When the (10-10) surface of Pt7IrO15F (P32) is calculated with r²SCAN, the γ$_{surf}$ is 1.63 J m⁻².
When the HgGeSiO5(111) surface (C2/c, no. 15) is calculated with r²SCAN, the γ$_{surf}$ is 0.76 J m⁻².
We ran r²SCAN on Fe$_{2}$Mn$_{6}$V$_{7}$(11$\bar{1}$) (P2/m) and found that its γ$_{surf}$ is 2.26 J m⁻².
When Pt$_{6}$TbY(111) (Fm$\bar{3}$m) is calculated with r2SCAN+rVV10, the γ$_{surf}$ is 2.06 J m⁻².
When the (001) surface of RbPd2As2 (C2/m) is calculated with r²SCAN, the γ$_{surf}$ is 0.32 J m⁻².
When CoSiZr(101) (Pnma) is calculated with r²SCAN, the γ$_{surf}$ is 1.95 J m⁻².
We ran r²SCAN on Cu$_{3}$Mg$_{2}$Pt(10$\bar{1}$1) (R$\bar{3}$m) and found that its γ$_{surf}$ is 1.47 J m⁻².
When Ni$_{3}$Sc(010) (Cmcm) is calculated with r²SCAN, the γ$_{surf}$ is 2.00 J m⁻².
We ran GGA-PBEsol on Ba$_{7}$Nb$_{4}$O$_{24}$RbSc$_{4}$(211) (P$\bar{4}$3m) and found that its γ$_{surf}$ is 1.21 J m⁻².
We ran r²SCAN on AlFeRuTa(110) (F$\bar{4}$3m) (no spin) and found that its γ$_{surf}$ is 3.05 J m⁻².
We ran r²SCAN on B$_{2}$Cu$_{3}$InO$_{6}$(01$\bar{1}$5) (R$\bar{3}$) (remark: may be polar) and found that its γ$_{surf}$ is 0.75 J m⁻².
We ran r2SCAN+rVV10 on Al$_{3}$Ga$_{2}$Li$_{2}$Ru$_{4}$(001) (I4/mmm) and found that its γ$_{surf}$ is 0.66 J m⁻².
We ran r²SCAN on GaNb$_{3}$Si$_{5}$(0001) (P3$_{1}$21) and found that its γ$_{surf}$ is 2.26 J m⁻².
We ran r²SCAN on AlN$_{3}$Ta$_{2}$(10$\bar{1}$2) (P6$_{3}$/mmc) and found that its γ$_{surf}$ is 3.02 J m⁻².
We ran r²SCAN on CN$_{3}$Ta$_{4}$(20$\bar{2}$3) (P6$_{3}$/mmc) and found that its γ$_{surf}$ is 2.99 J m⁻².
When CdCu$_{4}$Zr(110) (F$\bar{4}$3m) is calculated with r²SCAN, the γ$_{surf}$ is 1.80 J m⁻².